Computed values

Crystal	Symmetry	System	Functional	Result
Nb2CuC	R-3m	on the lattice of Nb2AuC	DFT-PBEsol	softest optical mode frequency at q = 0 (negative if unstable) 87.70 1/cm
Mg3ZnO4	I4/mmm	-	DFT-r2SCAN	heat of formation -2.62 eV/atom
As1 Rh1 Ti1	F4̄3m	+1% [111] uniaxial strain	DFT (LDA)	calculated energy band gap 0.77 eV
Cs2 Pd1 Te2	Immm	-	MS1	electron effective mass m* 0.65 m_0